Computed values

Q: What does HSE06 on r2SCAN+rVV10 geometries give for a 180° domain wall on the (100) plane of Pca2_1 Hf0.5Zr0.5O2 (with the tetragonal pattern kept and the polar layers in register, cations ordered in planes that alternate along c, at +1% biaxial strain across the polar axis) (remark: not checked against measurements; the cell's two walls differ)?
A: The wall energy is 171.7 mJ/m² and the barrier for the whole wall to move one step (with oxygen staying in its cation tetrahedron) is 109.1 mJ/m².

Q: What does GGA-PBEsol give for the 180° domain wall on (010) in polar orthorhombic (Pca21) ZrO2 (with the tetragonal pattern reversed and the polar layers shifted by half a cell, at -2% biaxial strain across the polar axis) (remark: not checked against measurements; the wall didn't survive in r2SCAN+rVV10)?
A: The wall energy is 208.6 mJ/m² and the barrier for the whole wall to move one step (with oxygen staying in its cation tetrahedron) is 275.6 mJ/m².

Q: What does LDA on r2SCAN+rVV10 geometries give for a 180° domain wall on the (010) plane of Pca2_1 HfO2 (with the tetragonal pattern reversed and the polar layers in register, which is locally Pbca, strained across the polar axis by 0% along a and -1.5% along b) (remark: not checked against measurements)?
A: The wall energy is -57.8 mJ/m² and the barrier for the whole wall to move one step (with oxygen crossing the cation plane) is 226.9 mJ/m².